Calculated properties

Al3 Cu1 Ni2 (space group P4mm), Mn replacing Ni (next to 9 Al, 1 Cu and 4 Ni), 1 out of 8; r2SCAN+rVV10; density of states within about 0.4 eV of the Fermi energy: 0.378 states/eV per atom; spin polarization near the Fermi level: -13.59 %; total spin magnetic moment of the cell: 2.57 μ_B; highest spin moment of any atom: 2.404 μ_B
C2 Ge1 Pb3 (space group P3m1), neutral missing Ge atom, 24 atoms per supercell; r²SCAN; density of states within about 0.4 eV of the Fermi energy: 0.237 states/eV per atom
SnSi5C3Ge3 (space group P3m1); PBE; density of states within about 0.4 eV of the Fermi energy: 0.123 states/eV per atom
Hf3 Sb2 Ta3 (space group Pmm2); vdW-DF; density of states within about 0.4 eV of the Fermi energy: 1.012 states/eV per atom
Hf1 Rh3 (space group Pm-3m); PBE; density of states within about 0.4 eV of the Fermi energy: 0.909 states/eV per atom
Ag2 Co1 Cu1 (space group Cm), neutral missing Cu atom (next to 5 Ag, 2 Co and 5 Cu), 24 atoms per supercell; PBEsol; density of states within about 0.4 eV of the Fermi energy: 0.953 states/eV per atom; spin polarization near the Fermi level: -67.11 %; total spin magnetic moment of the cell: 10.2 μ_B; highest spin moment of any atom: 1.742 μ_B
Pd1 S4 Se2 Ta2 (space group Cm); optB88-vdW; density of states within about 0.4 eV of the Fermi energy: 0.174 states/eV per atom
Pd1 Se2 (space group Pa-3), Bi replacing Se, 1 out of 16; PBEsol; density of states within about 0.4 eV of the Fermi energy: 0.548 states/eV per atom